1. Ge2SbGaTe5 (space group P3m1, no. 156), V_{Te}^{0} center (next to 6 Ge), 36-atom simulation cell, with respect to the elemental phases: PET-MAD-S 1.6 (machine-learned potential) (remark: doubtful: it includes the strain energy of another functional's geometry) E_form 1.33 eV
2. frohbergite (iron ditelluride), Te_{i}^{0} center, in the iron-rich limit, using a cell of 24 atoms: DFT (r2SCAN) (remark: doubtful: it includes the strain energy of another functional's geometry) E_form 6.65 eV